Task: estimate the r²SCAN+U result for MgMo₃O₆ in Pc, no. 7.
Answer: net magnetic moment 0.00 μB/atom

Q: What does r²SCAN+rVV10 give for MgNi4S5 in Amm2 (remark: the magnetic order is undecided)?
A: The net magnetic moment is 0.00 μB/atom.

Q: What does r²SCAN give for TiTa2AgZnSn2Ge in P4?
A: The formation energy is -0.16 eV/atom.

Task: estimate the r²SCAN result for B2 FeCo in Pm-3m.
Answer: magnetisation μ0M in r2SCAN 2.46 T

Q: What does r²SCAN+U give for Be2VO4 in Cmce?
A: The density is 3.89 g/cm³ and the energy above competing phases is 146 meV/atom.

Task: estimate the G0W0 with the Bethe-Salpeter equation (from r²SCAN) result for BaPdO₂ in Cmcm, no. 63 (remark: estimated for the indirect exciton, with the direct one at 1.92 eV).
Answer: calculated optical gap by G0W0 and the Bethe-Salpeter equation 1.26 eV

Task: estimate the r²SCAN result for Fe₂B₇ in Pbam, no. 55 (remark: the magnetic order is undecided).
Answer: largest atomic moment 1.25 μB, magnetisation 0.00 T, size of the spin polarisation at Fermi level 0.00 % and lead of parallel spins over the best other order -27 meV per magnetic atom

Q: What does r²SCAN+rVV10 give for CsMn₄AsTe₃ in Amm2, no. 38?
A: The volume is 33.0 Å³/atom.

Task: estimate the r²SCAN result for Sr₅CaRu₃H₁₈ in P3m1, no. 156.
Answer: volume 11.8 Å³/atom

Q: What does r²SCAN give for Hf₆Ge in P1, no. 1?
A: The density is 12.88 g/cm³, the energy above competing phases is 54 meV/atom, the cohesive energy is 6.26 eV/atom and the states at Fermi level is 0.59 per eV per atom.

Task: estimate the r²SCAN result for Mo₂Mn₄Zn₅Al₂B₂ in Cmmm, no. 65.
Answer: volume 13.1 Å³/atom

Task: estimate the r²SCAN+rVV10 result for CdBr₂ in Pnnm, no. 58.
Answer: net magnetic moment 0.00 μB/atom